First-principles data

| crystal | space group | case | method | result |
|---|---|---|---|---|
| Cd2PAt | #122 | - | GGA-PBEsol | elastic stiffness coefficient c13 32.88 GPa; elastic stiffness coefficient c33 50.79 GPa; elastic stiffness coefficient c44 15.32 GPa; Hill-averaged Poisson ratio 0.364; polycrystalline longitudinal sound velocity 2.931 km s⁻¹; transverse elastic wave velocity in the polycrystal 1.355 km s⁻¹ |
| TiW2HfO8 | #44 | - | GGA-PBEsol | compression modulus 251 GPa |
| LiScO2 | #166 | - | GGA-PBEsol | lowest zone-center optical phonon frequency (negative if imaginary) -133.9 1/cm; mean electronic dielectric constant ε∞ 3.769; direction-averaged n(0) 1.941; birefringence n∥ − n⊥ relative to the optic axis -0.296 |
| Ga2CuTa | #123 | - | HSE | elastic stiffness coefficient c13 102.5 GPa; elastic stiffness coefficient c33 271.1 GPa; elastic stiffness coefficient c44 85.42 GPa; Hill-averaged Poisson ratio 0.264; polycrystalline longitudinal sound velocity 4.988 km s⁻¹; transverse elastic wave velocity in the polycrystal 2.825 km s⁻¹ |
| WVNbTi | #216 | -0.75% biaxial strain in the (001) plane | GGA-PBEsol | DOS near EF (about ±0.2 eV) 1.613 states/eV per atom; mean Fermi speed 3.939 10⁵ m/s; strain energy 1.355 meV atom⁻¹; mean biaxial stress (tension positive) -2.007 GPa |
| Sn3TeSe8 | R-3m | - | DFT-LDA | DOS near EF (about ±0.4 eV) 0.203 states/eV per atom |
| 2H-tantalum disulfide | - | - | DFT-LDA | DOS near EF (about ±0.2 eV) 0.770 states/eV per atom |
| ZnLuPO | #166 | - | MACE-MPA-0+D3(BJ) (machine-learned potential) | ΔEf -2.0 eV per atom |